DFT results

formula	symmetry	system	theory	remark	result	observed
Hg4TeSe3	Pmn21	-	r2SCAN+rVV10	-	net magnetic moment μ 0.00 μ_B/atom	-
Pt2CuAl	No. 123	-	Meep, on r2SCAN	-	wire-grid PER at 365 nm 25.7 dB; transmittance of the wire-grid polariser at a wavelength of 365 nm 66 %	-
Hf7N8	P-1	-	r2SCAN meta-GGA	-	net magnetic moment μ 0.00 μ_B/atom	-
Ti4Se	No. 13	-	r2SCAN meta-GGA	-	volume 18.5 Å3/atom	-
ZrTi3Al4	P4/mmm	-	r2SCAN meta-GGA	-	RMS Fermi velocity v_F,rms 3.73 10⁵ m/s; plasma frequency along the a axis 4.32 eV; ω_p,b 4.32 eV; ω_p (E ∥ c) 3.29 eV	-
silver(I) tellurite (Ag2TeO3)	No. 14	-	G0W0 with the Bethe-Salpeter equation (from r2SCAN)	-	lowest zero-momentum exciton energy E_X (G0W0/BSE) 2.96 eV; calculated exciton binding energy included in the optical gap 0.34 eV	-
Hf3Os	No. 121	-	r2SCAN meta-GGA	-	net magnetic moment μ 0.00 μ_B/atom	-
Ni5SiB	No. 123	-	r2SCAN meta-GGA	-	ρ 7.95 g cm⁻³; energy relative to the most stable decomposition products 30 meV/atom; cohesive energy per atom 5.22 eV atom⁻¹; total DOS at the Fermi energy 0.69 per eV per atom	-
osarsite (OsAsS)	P21/c	-	a thermal average over PBEsol's bands (fitted to HSE06's, with spin-orbit coupling)	-	hole conductivity effective mass (HSE06 bands) 1.258 m_e	-
Zr2NbC2	C2/m	-	anisotropic Eliashberg theory in r2SCAN	-	anisotropic Migdal–Eliashberg critical temperature T_c (r²SCAN, SOC-corrected where applicable) 0.8 K	-
Mg7NiO8	No. 123	-	r2SCAN+U	-	volume 9.3 Å3/atom	-
V4W3Al	No. 47	-	r2SCAN meta-GGA	-	volume 14.4 Å3/atom	-
ZrGa	No. 141	-	r2SCAN meta-GGA	-	net magnetic moment μ 0.00 μ_B/atom	-
indium(III) fluoride (InF3)	No. 167	(11-23) slab	r2SCAN+rVV10	-	surface energy γ 0.75 J m-2	-
CrB-type vanadium monoboride	No. 63	-	r2SCAN with the coupling to phonons	-	r2SCAN electronic specific heat coefficient γ, including any spin-orbit correction 1.63 mJ/(mol K²)	-
Sc2MoO6	P42/mnm	-	Boltzmann equation in the hybrid HSE06	-	off-diagonal share of the lattice thermal conductivity at 300 K in an HSE06 BTE calculation 18.05 %; κ_L,max/κ_L,min at 300 K (HSE06, BTE) 1.08; lattice thermal conductivity along the least conductive direction at 300 K (BTE, HSE06) 4.83 W m-1 K-1; avg. phonon linewidth/frequency (300 K, BTE, HSE06) 5.60 %; Tr(κ_ph)/3 at 300 K at the HSE06 level 5 W m-1 K-1	-
CaZrO3	R3c	-	r2SCAN meta-GGA	-	E_form -3.58 eV atom⁻¹	CaZrO3 (Pnma): formation enthalpy -1765.2 kJ/mol (298 K)
wurtzite aluminium nitride	-	-	Boltzmann equation in r2SCAN	-	coherence fraction κ_C/(κ_P + κ_C) at 300 K from r2SCAN BTE calculations 0.03 %; max/min LTC anisotropy at 300 K (DFT-r2SCAN + BTE) 1.11; minimum over directions of the lattice thermal conductivity κ_l at 300 K from r2SCAN Boltzmann transport 308.54 W m-1 K-1; mean ratio of phonon line width to phonon frequency at 300 K (DFT-BTE, r2SCAN) 0.19 %; mean phonon thermal conductivity at 300 K calculated with the r2SCAN functional 330.6 W m-1 K-1	thermal conductivity 2.5 W/(cm K) (single crystal, 300 K, grown by sublimation)
Nb2PS10	P21212	-	r2SCAN+D4	-	calculated energy band gap 1.70 eV	-
ordered In0.75Ga0.25N	No. 8	-	r2SCAN, of the electrons alone, at long wavelengths	-	Δn 0.048; n 2.866	-
SmPdCd	No. 189	-	r2SCAN meta-GGA	4f moments left out	net magnetic moment μ 0.00 μ_B/atom	-
Nd4Al2O9	P21/c	-	r2SCAN+rVV10	-	ρ 5.73 g cm⁻³; energy relative to the most stable decomposition products 52 meV/atom	-
Ba5In4Te4S7	No. 44	(0 1 0) slab	r2SCAN+rVV10	-	surface energy γ 0.33 J m-2	-
BaCu2GeS4	No. 152	-	r2SCAN meta-GGA	-	ρ 4.47 g cm⁻³; energy relative to the most stable decomposition products -3 meV/atom; cohesive energy per atom 4.16 eV atom⁻¹	BaCu2GeS4 (trigonal): density 4.32 g/cm³ (experimental density)
Y2Mo3Si4	No. 14	-	r2SCAN meta-GGA	-	volume 16.8 Å3/atom	-
SrCaZn3	No. 63	spin-orbit: if heavy	r2SCAN meta-GGA	-	Allen-Dynes logarithmic average frequency ω_ln (r2SCAN, any SOC correction included) 8.5 meV; r2SCAN London penetration depth λ_L in the clean limit, including any SOC correction 54 nm; r2SCAN superconducting coherence length in the clean limit, including any spin-orbit correction 368 nm; r2SCAN Fermi-surface spread of the superconducting gap Δ_k, including any spin-orbit correction 52 %; λ⟨ω²⟩ (r2SCAN, with any SOC correction) 77 meV²	-
Gd5Y3O12	No. 24	-	r2SCAN meta-GGA	the magnetic order is undecided	net magnetic moment μ 0.35 μ_B/atom	-
FeB-type HfB	Pnma	-	Eliashberg theory (on r2SCAN's linear response, with PBEsol's spin-orbit correction)	-	λ⟨ω²⟩ (r2SCAN, with any SOC correction) 476 meV²; Allen-Dynes logarithmic average frequency ω_ln (r2SCAN, any SOC correction included) 24.9 meV	-
ordered CdSn0.5Ge0.5P2	No. 82	-	HSEsol	-	calculated smallest valence-to-conduction band separation at the same k-point 1.48 eV; calculated electronic band gap E_g with SOC included 1.47 eV; ρ 4.81 g cm⁻³; energy relative to the most stable decomposition products 4 meV/atom	-
Co8Pt3	No. 12	-	r2SCAN+rVV10	-	ρ 13.21 g cm⁻³; energy relative to the most stable decomposition products 55 meV/atom; cohesive energy per atom 5.36 eV atom⁻¹; total DOS at the Fermi energy 0.80 per eV per atom	-
(NO2)TaF6	Cmmm	-	r2SCAN+rVV10	-	ρ 4.35 g cm⁻³; energy relative to the most stable decomposition products -76 meV/atom; cohesive energy per atom 4.80 eV atom⁻¹	-
K4OsO6	R-3c	-	r2SCAN meta-GGA	-	E_form -1.57 eV atom⁻¹	-